Calculated properties

Formula; Case; Theory; Remark; Intrinsic-atomic-orbital (IAO) charge of Cl (ground state) [e]
a-SiO₂ on a-InGaZnO₄ (model 2); "added Cl atom (bonded to 1 Si at 2.12 Å and 1 In at 2.55 Å with an angle of 107°; 0.4 Å into the amorphous SiO2 from the interface) at an O vacancy with added Cl (charge +1; 0.4 Å into the amorphous SiO2 from the interface) in a stack"; HSE; "one small model of the interface; includes a wider rearrangement of the stack"; -0.17